Calculated properties

- BeCdSn2P4 [I-42m, #121]: HSE06 formation energy from the elements -0.21 eV per atom
- Ta8Rh [R-3, #148]: r2SCAN formation energy from the elements -0.14 eV per atom
- Mg24Ni7FeO32 [Pm-3m, #221]: r2SCAN+U formation energy from the elements -2.61 eV per atom
- Zr7SnO8Se8 [R3]: r2SCANh formation energy from the elements -2.43 eV per atom
- Sr3Ga2O6 [I4/mmm, #139]: r2SCAN formation energy from the elements -2.65 eV per atom
- Ca6PbO8 [Fm-3m, #225]: r2SCAN formation energy from the elements -2.79 eV per atom
- cubic double perovskite Sr2AlNbO6: HSE06 formation energy from the elements -3.10 eV per atom
- BaMn3O6 [C2, #5]: r2SCAN formation energy from the elements -2.28 eV per atom
- Ca4In6O13 [Iba2, #45]: HSE06 formation energy from the elements -2.03 eV per atom
- BaMgO2 [R-3m, #166]: r2SCAN formation energy from the elements -2.50 eV per atom
- ZrNbTe4 [C2/m, #12]: r2SCAN+rVV10 formation energy from the elements -0.76 eV per atom
- HfZrN [Pmn21, #31]: r2SCAN formation energy from the elements -1.37 eV per atom
- CaMg8Hg7Zn16S32 [P-42m, #111]: r2SCANh formation energy from the elements -1.03 eV per atom
- Tb16WP15 [Im-3m, #229]: r2SCAN formation energy from the elements -1.59 eV per atom
- double perovskite Sr2AlTaO6 [Fm-3m, #225]: r2SCAN formation energy from the elements -3.37 eV per atom
- AgCu3Rh4(SO4)8 [C2/m]: HSE06 formation energy from the elements -1.13 eV per atom